Calculated properties

We ran r2SCAN on Gd₃Ir₇B₂ [R3̄m] and found that its formation energy is -0.77 eV/atom.
When HgSn2Bi2 [I4/mmm] is calculated with r2SCAN+rVV10, the formation energy is 0.17 eV/atom.
In experiments on Sm2Zr2O7 (Fd-3m), the formation enthalpy is -4130 kJ/mol, or -3.8917 eV/atom (298 K). When pyrochlore Sm₂Zr₂O₇ is calculated with r2SCANh, the formation energy is -3.81 eV/atom.
When Rh₃Cu₂Sb [P3̄m1] is calculated with r2SCAN, the formation energy is -0.21 eV/atom.
When Fe8Co3 [C2/m] is calculated with r2SCAN, the formation energy is -0.14 eV/atom.
We ran r2SCAN on Ta2WRe [Fm-3m] and found that its formation energy is -0.32 eV/atom.
We ran r2SCAN on Mg₂VO₃ [P3̄m1] and found that its formation energy is -2.75 eV/atom.
When Ca₃Cu₂Ge₃ [Cmcm] is calculated with r2SCAN, the formation energy is -0.56 eV/atom.
Measurements on ZrFe2 (Fd-3m) find a formation enthalpy of -75 kJ/mol. When MgNi2-type ZrFe₂ is calculated with r2SCAN, the formation energy is -0.20 eV/atom.
We ran r2SCANh on Ba3WO6 [Fm-3m] and found that its formation energy is -2.82 eV/atom.
When Sc₆TeSe₂ [P2₁/c] is calculated with r2SCAN, the formation energy is -0.96 eV/atom.
When Zn₃In₂O₆ [R3m] is calculated with r2SCAN, the formation energy is -1.65 eV/atom.
In the lab, BeSO4 (I-4) shows a formation enthalpy of -1200.8 kJ/mol, or -2.0742 eV/atom (tetragonal, 298 K). When alpha-BeSO₄ is calculated with r2SCAN+rVV10, the formation energy is -2.01 eV/atom.
We ran r2SCAN on Ho₂MgGeO₆ [P2₁/c] and found that its formation energy is -3.18 eV/atom.
When SrAg₂ [Imma] is calculated with revTPSS, the formation energy is -0.19 eV/atom.
When Sr₂FePdO₆ [R3̄] is calculated with r2SCAN+U, the formation energy is -1.94 eV/atom.
When Mg₂In₂S₅ [P3̄m1] is calculated with rev-vdW-DF2, the formation energy is -1.01 eV/atom.
We ran HSE06 on Ho2CuS [Cmcm] and found that its formation energy is -1.23 eV/atom.
We ran r2SCAN on Zr [Fm3̄m] and found that its formation energy is 0.07 eV/atom.
When CuSn2As3 [Cc] is calculated with PBEsol, the formation energy is -0.03 eV/atom.
When LaCd₉Al₂ [I4₁/amd] is calculated with r2SCAN, the formation energy is -0.12 eV/atom.
We ran PBEsol on Ba₄Nb₂O₉ [P6̄2m] and found that its formation energy is -2.94 eV/atom.
When CaTiGe2O6 [P-1] (no spin) is calculated with r2SCAN, the formation energy is -2.52 eV/atom.
We ran r2SCAN on Zr₂TaC [R3̄m] and found that its formation energy is -0.35 eV/atom.